First-principles data

one chromium atom on an unsupported 1T-phase PtS2 monolayer with one sulfur vacancy on the upper side, where it lands from below by r2SCAN+rVV10 → Bader charge on the Cr atom 1.09 e, Hirshfeld magnetic moment of Cr 3.87 μB, total spin magnetic moment 4 μB, d_min(Cr–S) 2.25 Å, d_min(Cr–Pt) 2.56 Å
one chromium atom on an unsupported 1T-phase HfS2 monolayer with one sulfur vacancy on the upper side, where it lands from below by r2SCAN+rVV10 → Bader charge on the Cr atom 0.34 e, Hirshfeld magnetic moment of Cr 4.36 μB, total spin magnetic moment 4 μB, d_min(Cr–S) 2.53 Å, d_min(Cr–Hf) 2.91 Å